Computed values

Task: estimate the DD-PBE0 on HSE06 geometries result for a Be substitutional on Ga adjacent to a Fe substitutional on Ga in wurtzite GaN (charge -1, spin 5/2, about C1 symmetry, nucleus: Fe with 4 N at 1.95 to 1.99 Å, part of the defect and with the most spin) (remark: transition-metal guests' couplings missed their lab check; the orbital term is left out, and may be large).
Answer: isotropic ⁵⁷Fe hyperfine coupling a -14.2 MHz and axial ⁵⁷Fe hyperfine coupling b (A∥ = a + 2b) 0.07 MHz

Task: estimate the PBEsol on HSE06 geometries result for Fe on Ga's site next to Li on Ga's site in β-Ga2O3 [C2/m] (charge 0, spin 5/2, on the Ga site with 4 O at a mean 1.84 Å and the Ga site with 6 O at a mean 2.00 Å, about C1 symmetry, nucleus: Fe with 6 O at 1.73 to 2.11 Å, part of the defect and with the most spin) (remark: transition-metal guests' couplings missed their lab check; not a gapped ground state in this method; the orbital term is left out, and may be large).
Answer: isotropic ⁵⁷Fe hyperfine coupling a -12.0 MHz and axial ⁵⁷Fe hyperfine coupling b (A∥ = a + 2b) -3.76 MHz